First-principles data

C54 TiSi₂ in Fddd, [001] axis strained uniaxially by +1.2% | GGA-PBEsol (remark: doubtful) | energy relative to the unstrained cell: 2.261 meV/atom
Sn₃TaS₅TeSe₂ in Pm | optB88-vdW | volume: 25.9 Å³/atom